Computed values

1. (110) Fe<sub>6</sub>CoPt<sub>2</sub>Ni surface in P4mm, 5.8 Å film: r2SCAN electronic density of states near the Fermi level (within about 0.2 eV) 0.617 states/eV per atom, max. atomic spin moment m<sub>s</sub> 3.446 Bohr magnetons
2. Y2Cu2O5 in C2/m: OFR2 electronic density of states near the Fermi level (within about 0.2 eV) 0.295 states/eV per atom
3. (101) Co<sub>2</sub>ZnAl<sub>3</sub> surface in P4/mmm, 5.5 Å film: PBEsol+SOC electronic density of states near the Fermi level (within about 0.2 eV) 0.701 states/eV per atom, max. atomic spin moment m<sub>s</sub> 0.607 Bohr magnetons, magnitude of the largest atomic orbital magnetic moment 0.055 Bohr magnetons
4. WPt<sub>3</sub>Ni in C2/c: BEEF-vdW electronic density of states near the Fermi level (within about 0.2 eV) 0.836 states/eV per atom
5. (110) CoCu<sub>3</sub>Al surface in I4mm, 3.8 Å film: r2SCAN electronic density of states near the Fermi level (within about 0.2 eV) 0.385 states/eV per atom, spin polarisation of the electronic states near the Fermi level -10.46 %, max. atomic spin moment m<sub>s</sub> 2.059 Bohr magnetons
6. (101) Ir<sub>3</sub>Ga<sub>2</sub>Al surface in P4/mmm, 8.6 Å film: HSEsol electronic density of states near the Fermi level (within about 0.2 eV) 0.172 states/eV per atom
7. LaRh<sub>2</sub>SbAs in P4/nmm: r2SCAN electronic density of states near the Fermi level (within about 0.2 eV) 0.638 states/eV per atom
8. Ba4Zn2In in R-3m, (10-11) surface, 14.6 Å film: HSE06 electronic density of states near the Fermi level (within about 0.2 eV) 0.764 states/eV per atom
9. Hf5MoFe4 in P4/mmm, (110) surface, 6.6 Å film: HSE06 electronic density of states near the Fermi level (within about 0.2 eV) 0.501 states/eV per atom, spin polarisation of the electronic states near the Fermi level 2.24 %, max. atomic spin moment m<sub>s</sub> 2.760 Bohr magnetons
10. (10-10) PdAuSb<sub>2</sub> surface in P-3m1, 14.7 Å film: PBEsol electronic density of states near the Fermi level (within about 0.2 eV) 0.460 states/eV per atom
11. YAuCuSi2, (100) film, about 10 Å thick, with Pd for the outermost Au: HISS electronic density of states near the Fermi level (within about 0.2 eV) 0.227 states/eV per atom
12. (10-10) Hf<sub>3</sub>Au<sub>2</sub>CuAl<sub>3</sub> surface in P-62m, 17.5 Å film: HSE06 electronic density of states near the Fermi level (within about 0.2 eV) 0.359 states/eV per atom
13. Co<sub>2</sub>GaAl in Fm-3m: PBEsol electronic density of states near the Fermi level (within about 0.2 eV) 0.586 states/eV per atom, mean carrier speed at the Fermi energy 2.815 10⁵ m/s
14. (11-20) LaGa<sub>2</sub>Ge<sub>2</sub> surface in P-3m1, 8.8 Å film: r2SCAN electronic density of states near the Fermi level (within about 0.2 eV) 0.529 states/eV per atom
15. (100) BaPt<sub>2</sub>As<sub>2</sub> surface in I4/mmm, 8.9 Å film: r2SCAN+SOC (remark: doubtful) electronic density of states near the Fermi level (within about 0.2 eV) 0.303 states/eV per atom
16. dicobalt germanide, (100)-oriented slab, about 7 Å thick, with Pt for the outermost Co: LDA electronic density of states near the Fermi level (within about 0.2 eV) 1.186 states/eV per atom, spin polarisation of the electronic states near the Fermi level -53.95 %, max. atomic spin moment m<sub>s</sub> 1.262 Bohr magnetons
17. Ti4Co in I4/m, (100) surface, 14.0 Å film: r2SCAN electronic density of states near the Fermi level (within about 0.2 eV) 1.182 states/eV per atom
18. (101) AgIn<sub>8</sub> surface in I4/mmm, 8.2 Å film: BLYP (remark: doubtful) electronic density of states near the Fermi level (within about 0.2 eV) 0.355 states/eV per atom
19. (101) Pd<sub>5</sub>Ni surface in P4/mmm, 5.3 Å film: HSE06 electronic density of states near the Fermi level (within about 0.2 eV) 0.432 states/eV per atom, spin polarisation of the electronic states near the Fermi level -52.54 %, max. atomic spin moment m<sub>s</sub> 1.293 Bohr magnetons
20. (11-20) Y<sub>4</sub>PtZn<sub>2</sub>Al surface in R-3m, 12.4 Å film: PBEsol electronic density of states near the Fermi level (within about 0.2 eV) 0.683 states/eV per atom
21. (11-20) MgLaNi<sub>2</sub>P<sub>2</sub> surface in P-3m1, 5.9 Å film: HSE06 electronic density of states near the Fermi level (within about 0.2 eV) 0.265 states/eV per atom
22. (110) BaSrMgIn surface in F-43m, 5.8 Å film: HSE06 electronic density of states near the Fermi level (within about 0.2 eV) 0.770 states/eV per atom
23. (010) Ti<sub>2</sub>Al surface in Pnma, 9.0 Å film: r2SCAN+D3(BJ) electronic density of states near the Fermi level (within about 0.2 eV) 1.125 states/eV per atom
24. (101) Mg<sub>3</sub>Rh<sub>2</sub>Cu surface in P4/mmm, 11.9 Å film: PBEsol electronic density of states near the Fermi level (within about 0.2 eV) 0.437 states/eV per atom